compound; system; functional; remark; molecular adsorption energy (negative if bound) [eV]
hydrogen-passivated Si0.5Ge0.5(100)-(2×1) surface with a single H on every dimer atom; AsH3 adsorbed, surface cell area 1.22 nm²; ωB97M-V//r²SCAN+rVV10; "not checked against measurements; one random arrangement of the alloy"; -0.30